Calculated properties

* amorphous oxide with a metal composition of In:Ga:Zn = 1:3:6, O atom (bonded to 1 Ga and 2 Zn; 2.69 Å from the defect) at an O vacancy holding one H (charge -1; as H on metal; the missing O was bonded to 2 Ga and 2 Zn; nearest metals Ga at 1.3 Å, Zn at 1.8 Å, Zn at 2.0 Å, Zn at 3.1 Å and Ga at 3.6 Å): HSE06 on r2SCAN geometries (remark: such values missed their lab check; a learned potential made the glass; metals trap two of the electrons, and in HSE06 such forms are almost never as stable as charge +1; includes a lasting rearrangement of the glass) ¹⁷O NMR quadrupolar coupling parameter C_Q 5.77 MHz
* amorphous oxide with a metal composition of In:Ga:Zn = 2:1:1, O atom (bonded to 3 In; 2.86 Å from the defect) at interstitial H (charge +1; as a hydroxyl; nearest metals Ga at 2.4 Å, In at 2.7 Å, In at 2.8 Å, Ga at 2.9 Å and Zn at 3.0 Å): HSE06 on r2SCAN geometries (remark: such values missed their lab check; a learned potential made the glass) ¹⁷O NMR quadrupolar coupling parameter C_Q 5.09 MHz
* amorphous oxide with a metal composition of In:Ga:Zn = 2:3:1, O atom (bonded to 2 In and 1 Ga; 3.23 Å from the defect) at an O vacancy (charge +2; the missing O was bonded to 1 In and 2 Ga; nearest metals Ga at 2.2 Å, In at 2.3 Å, Ga at 2.4 Å, Ga at 3.4 Å and Zn at 3.5 Å): r2SCAN (remark: such values missed their lab check; a learned potential made the glass) ¹⁷O NMR quadrupolar coupling parameter C_Q 4.76 MHz, asymmetry parameter of the nuclear quadrupole interaction 0.30
* a-Ga2O3, O atom (bonded to 3 Ga; 3.14 Å from the defect) at interstitial H (charge +1; as a hydroxyl; nearest metals Ga at 2.4 Å, Ga at 2.5 Å, Ga at 2.6 Å, Ga at 2.7 Å and Ga at 3.2 Å): r2SCAN (remark: such values missed their lab check; a learned potential made the glass) ¹⁷O NMR quadrupolar coupling parameter C_Q 6.15 MHz, asymmetry parameter of the nuclear quadrupole interaction 0.30
* a-InGaZnO4, O atom (bonded to 2 In, 1 Ga and 1 Zn; 2.63 Å from the defect) at interstitial H (charge -1; as H on metal; nearest metals In at 2.1 Å, In at 2.1 Å, Zn at 2.7 Å, Ga at 2.7 Å and In at 2.7 Å): HSE06 on r2SCAN geometries (remark: such values missed their lab check; a learned potential made the glass; usually not the lowest form at this charge) ¹⁷O NMR quadrupolar coupling parameter C_Q 4.53 MHz
* amorphous In-Ga-Zn oxide (In:Ga:Zn = 5:1:6), O atom (bonded to 1 In, 1 Ga and 1 Zn; 2.87 Å from the defect) at an O vacancy holding one H (charge -1; as H on metal; the missing O was bonded to 1 In, 1 Ga and 1 Zn; nearest metals Ga at 1.8 Å, Zn at 2.1 Å, In at 2.7 Å, In at 3.0 Å and Zn at 3.0 Å): r2SCAN (remark: such values missed their lab check; a learned potential made the glass; it may ionize in a larger cell; metals trap two of the electrons, and in HSE06 such forms are almost never as stable as charge +1; includes a lasting rearrangement of the glass; the sign means little, as η is near 1) ¹⁷O NMR quadrupolar coupling parameter C_Q -4.18 MHz, asymmetry parameter of the nuclear quadrupole interaction 0.94
* amorphous indium zinc oxide with an atomic In:Zn ratio of 1:3, O atom (bonded to 2 In and 2 Zn; 3.56 Å from the defect) at interstitial H (charge -1; as a hydroxyl; nearest metals Zn at 2.2 Å, Zn at 2.3 Å, Zn at 2.4 Å, Zn at 2.6 Å and In at 2.8 Å): HSE06 on r2SCAN geometries (remark: such values missed their lab check; a learned potential made the glass; it may ionize in a larger cell; metals trap two of the electrons, and in HSE06 such forms are almost never as stable as charge +1) ¹⁷O NMR quadrupolar coupling parameter C_Q 2.57 MHz
* amorphous oxide with a metal composition of In:Ga:Zn = 1:3:2, O atom (bonded to 1 In, 2 Ga and 1 Zn; 2.50 Å from the defect) at an O vacancy (charge +2; the missing O was bonded to 2 In, 1 Ga and 1 Zn; nearest metals Ga at 2.1 Å, In at 2.3 Å, Zn at 2.5 Å, In at 2.7 Å and Ga at 3.6 Å): LAK on r2SCAN geometries (remark: such values missed their lab check; a learned potential made the glass; includes a lasting rearrangement of the glass; the sign means little, as η is near 1) ¹⁷O NMR quadrupolar coupling parameter C_Q 1.19 MHz
* amorphous oxide with a metal composition of In:Ga:Zn = 10:1:1, O atom (bonded to 3 In and 1 Zn; 3.36 Å from the defect) at interstitial H (charge -1; as a hydroxyl; nearest metals In at 2.6 Å, Ga at 2.7 Å, In at 2.7 Å, In at 3.1 Å and Zn at 3.2 Å): LAK on r2SCAN geometries (remark: such values missed their lab check; a learned potential made the glass; metals trap two of the electrons, and in HSE06 such forms are almost never as stable as charge +1; includes a lasting rearrangement of the glass) ¹⁷O NMR quadrupolar coupling parameter C_Q 2.47 MHz
* amorphous oxide with a metal composition of In:Ga:Zn = 4:2:3, O atom (bonded to 4 Zn at 1.90 to 2.01 Å), quenched, defect-free, sample ID 1: LAK on r2SCAN geometries (remark: such values missed their lab check; a learned potential made the glass) ¹⁷O NMR quadrupolar coupling parameter C_Q -2.39 MHz
* amorphous oxide with a metal composition of In:Ga:Zn = 1:2:1, O atom (bonded to 3 Ga at 1.82 to 2.00 Å), quenched, defect-free, sample ID 3: r2SCAN (remark: such values missed their lab check; a learned potential made the glass) ¹⁷O NMR quadrupolar coupling parameter C_Q 5.52 MHz, asymmetry parameter of the nuclear quadrupole interaction 0.23
* amorphous oxide with a metal composition of In:Ga:Zn = 1:1:2, O atom (bonded to 2 In and 2 Zn; 3.15 Å from the defect) at interstitial H (charge -1; as H on metal; nearest metals Zn at 1.6 Å, Zn at 1.9 Å, Zn at 2.6 Å, Ga at 2.8 Å and Zn at 3.2 Å): HSE06 on r2SCAN geometries (remark: such values missed their lab check; a learned potential made the glass; usually not the lowest form at this charge) ¹⁷O NMR quadrupolar coupling parameter C_Q -1.84 MHz
* amorphous oxide with a metal composition of In:Ga:Zn = 3:1:1, O atom (bonded to 1 In and 3 Zn; 2.74 Å from the defect) at an O vacancy (charge 0; the missing O was bonded to 1 In and 3 Zn; nearest metals In at 1.2 Å, Zn at 2.0 Å, Zn at 2.4 Å, Zn at 2.8 Å and Zn at 3.3 Å): HSE06 on r2SCAN geometries (remark: such values missed their lab check; a learned potential made the glass) ¹⁷O NMR quadrupolar coupling parameter C_Q 1.70 MHz
* amorphous oxide with a metal composition of In:Ga:Zn = 1:4:1, O atom (bonded to 2 In and 2 Ga at 1.90 to 2.39 Å), quenched, defect-free, sample ID 1: r2SCAN (remark: such values missed their lab check; a learned potential made the glass; the sign means little, as η is near 1) ¹⁷O NMR quadrupolar coupling parameter C_Q 2.39 MHz, asymmetry parameter of the nuclear quadrupole interaction 0.94
* amorphous oxide with a metal composition of In:Ga:Zn = 4:1:1, O atom (neighbours Ga at 1.86 Å (which has 4 O), Zn at 2.12 Å (4 O), In at 2.16 Å (5 O), Zn at 2.18 Å (4 O); 2.54 Å from the defect) at an O vacancy (charge +2; the missing O was bonded to 1 In, 1 Ga and 2 Zn; nearest metals In at 2.3 Å, Zn at 2.4 Å, Zn at 2.5 Å, Ga at 3.1 Å and Zn at 3.2 Å): LAK on r2SCAN geometries (remark: such values missed their lab check; a learned potential made the glass; includes a lasting rearrangement of the glass; the sign means little, as η is near 1) ¹⁷O NMR quadrupolar coupling parameter C_Q -2.70 MHz, asymmetry parameter of the nuclear quadrupole interaction 0.93
* amorphous gallium zinc oxide with an atomic Ga:Zn ratio of 2:1, O atom (bonded to 2 Ga and 1 Zn; 3.01 Å from the defect) at an O vacancy (charge 0; the missing O was bonded to 3 Ga; nearest metals Ga at 1.6 Å, Ga at 1.7 Å, Ga at 2.4 Å, Ga at 2.8 Å and Zn at 3.1 Å): HSE06 on r2SCAN geometries (remark: such values missed their lab check; a learned potential made the glass; includes a lasting rearrangement of the glass) ¹⁷O NMR quadrupolar coupling parameter C_Q 5.29 MHz